| crystal | space group | case | theory | remark | result | experimental value |
|---|---|---|---|---|---|---|
| YNbIr2Sb2 | Pmn21 | (110) surface, 8.0 Å film | TASK | - | CBM depth below vacuum 3.1 eV | - |
| cubic dinickel silicide | No. 225 | (1 1 1)-oriented surface, t_film = 9.1 Å | r2SCAN meta-GGA | - | surface energy 1.5 J/m2 | - |
| triclinic Al3Sc6In2GaN12 | No. 2 | - | PET-OMat-S (machine-learned potential) | - | bulk modulus K 201 GPa | - |
| monoclinic Ag4ZnCdGe2Se6Te2 | No. 6 | - | PET-OMAD-S (machine-learned potential) | - | Voigt–Reuss–Hill shear modulus 13.17 GPa; Young's modulus (Voigt–Reuss–Hill average) 36.24 GPa; highest zone-center phonon frequency of the computed cell 261.1 cm-1; mixing energy relative to Ag2ZnGeSe3Te and Ag2CdGeSe3Te in the Amm2 structure 0.699 meV atom⁻¹; ν_VRH 0.376; polycrystalline P-wave velocity 3.369 km s⁻¹ | - |
| VNi | P4/nmm | Ag substituting for Ni, 1 in 16 | r2SCAN+rVV10 | - | substitution energy E_sub 1.6 eV | - |
| trigonal ZrTi2Te6 | No. 162 | Mo-on-Ti substitution (Mo_Ti), substituted fraction x = 1/6 | r2SCAN+rVV10 | - | D(E) averaged from about 0.4 eV below to about 0.4 eV above E_F 0.486 states/eV per atom | - |
| TiMoSi3C5 | P3m1 | In substituting for Mo, 1 in 4 | BEEF-vdW | doubtful: the average over energy may be far from the value at the Fermi level itself, and can even change the other way | D(E) averaged from about 0.4 eV below to about 0.4 eV above E_F 0.256 states/eV per atom | - |
| monoclinic tungsten diarsenide | No. 12 | Y-on-W substitution (Y_W), substituted fraction x = 1/12 | r2SCAN+SOC | - | D(E) averaged from about 0.4 eV below to about 0.4 eV above E_F 0.374 states/eV per atom | - |
| tetragonal MgHfPt14 | No. 123 | neutral Pt vacancy (V_Pt) (site 4 of 5), 32-atom supercell, referenced to the pure elements | HSE06 hybrid DFT | doubtful: it includes the strain energy of another functional's geometry | ΔE_f 1.4 eV | - |
| tetragonal YGaAl6N8 | No. 111 | Ca-on-Y substitution (Ca_Y), substituted fraction x = 1/4 | r2SCAN meta-GGA | - | substitution energy E_sub 3.0 eV | - |
| tetragonal WPtCu | No. 129 | (1 0 0)-oriented surface, t_film = 5.5 Å | HSE06 hybrid DFT | - | D(E) averaged from about 0.2 eV below to about 0.2 eV above E_F 0.416 states/eV per atom | - |
| rhombohedral Ba2MgB2O6 | No. 166 | - | r2SCAN meta-GGA | - | computed largest energy gap near the Fermi level 5.607 eV; computed energy separation between the highest filled and lowest empty states 5.607 eV | - |
| orthorhombic Ti4Fe2As3 | No. 38 | - | DFT-LDA | doubtful: it includes the strain energy of another functional's geometry | formation energy -0.8 eV atom⁻¹ | - |
| orthorhombic BaRh3Ge2 | No. 74 | Ga-on-Ge substitution (Ga_Ge), substituted fraction x = 1/12 | DFT (PBEsol) | - | D(E) averaged from about 0.4 eV below to about 0.4 eV above E_F 0.423 states/eV per atom | - |
| tetragonal Ta5W4Ru | No. 123 | - | SevenNet-0 (machine-learned potential) | without LO-TO splitting | highest Γ-point phonon frequency 151 cm-1 | - |
| tetragonal Hg2SeTe | No. 115 | (1 0 0)-oriented surface, t_film = 11.2 Å | HISS+SOC | - | computed E_g (direct) 1.007 eV | - |
| rhombohedral strontium orthovanadate | No. 166 | Na-on-Sr substitution (Na_Sr) (10-fold site), substituted fraction x = 1/6 | DFT (PBEsol) | doubtful: the moment doesn't fit the electron count, so bands are partly filled on this k-mesh | total magnetization of the cell 0.839 μB; maximum local spin moment 0.106 μB | - |
| tetragonal PbFAt | No. 129 | isolated sheet, thickness 1 layer | HSE06 hybrid DFT | - | ionization energy 6.5 eV | - |
| monoclinic Ba2LaTaO6 | No. 12 | Rb-on-Ba substitution (Rb_Ba), 8.33% Rb doping | r2SCAN meta-GGA | - | lattice parameter a 10.55 Å; b lattice parameter 6.103 Å; c 6.166 Å; average distance from the dopant site to its 5 nearest neighbors 2.977 Å; relative change in volume per atom 0.277 % | - |
| orthorhombic ScAlN2 | No. 26 | - | DFT (PBEsol) | doubtful | computed band gap 1.6 eV | - |
| monoclinic BaAgSbSe3 | No. 11 | - | MS1 | - | conduction-band effective mass 0.30 m_e | - |
| orthorhombic SnGe2Se2Te | No. 36 | - | PET-OMat-S (machine-learned potential) | - | V/N 29 A^3/atom | - |
| rhombohedral MoNi2Si3 | No. 160 | Ga-on-Si substitution (Ga_Si) (site 2 of 3), substituted fraction x = 1/12 | r2SCAN meta-GGA | - | D(E) averaged from about 0.4 eV below to about 0.4 eV above E_F 0.451 states/eV per atom | - |
| monoclinic barium molybdate(VI) | No. 11 | (0 0 1)-oriented surface, t_film = 22.4 Å | HISS+SOC | - | computed E_g (direct) 6.431 eV | bulk BaMoO4 (scheelite, I41/a): optical gap = 4.47 eV (powder, ball-milled 30 min at 850 rpm, crystallite size 27 nm, UV-Vis absorption) |
| tetragonal BeCdSnPbAs4 | No. 82 | - | MACE-MPA-0 (machine-learned potential) | - | bulk modulus K 55 GPa | - |
| rhombohedral Nb3Mo4 | No. 148 | - | SCAN+rVV10 | - | D(E) averaged from about 0.4 eV below to about 0.4 eV above E_F 0.589 states/eV per atom | - |
| monoclinic Ru5Rh4Pt | No. 6 | neutral interstitial O atom (O_i), supercell of 40 atoms | r2SCAN meta-GGA | - | maximum host-atom displacement 0.271 Å | - |
| RuAl2 | Fddd | Zr substituting for Al, 1 in 16 | r2SCAN meta-GGA | - | substitution energy E_sub 1.9 eV | - |
| tetragonal SrHfPd2 | No. 123 | neutral Hf antisite on the Pd site (Hf_Pd), supercell of 32 atoms | AM05 | - | D(E) averaged from about 0.4 eV below to about 0.4 eV above E_F 0.707 states/eV per atom | - |
| CrWCN | P3m1 | - | MACE-MPA-0 (machine-learned potential) | - | elastic stiffness c44 90.54 GPa; ν_VRH 0.329; polycrystalline P-wave velocity 6.049 km s⁻¹; polycrystalline shear wave velocity 3.053 km s⁻¹; elastic-constant Debye temperature T_D 485.5 K | - |
| rhombohedral Ca2BiTaO6 | No. 148 | - | DD-r2SCANH | - | computed largest energy gap near the Fermi level 4.113 eV; computed energy separation between the highest filled and lowest empty states 4.113 eV | - |
| tetragonal RhCo5Pt2 | No. 139 | neutral Pt antisite on the Co site (Pt_Co) (next to 8 Co and 4 Pt), supercell of 32 atoms | DFT (PBEsol) | - | D(E) averaged from about 0.4 eV below to about 0.4 eV above E_F 1.251 states/eV per atom; spin polarisation in the vicinity of the Fermi level -37.00 %; total magnetization of the cell 38.01 μB; maximum local spin moment 1.859 μB | - |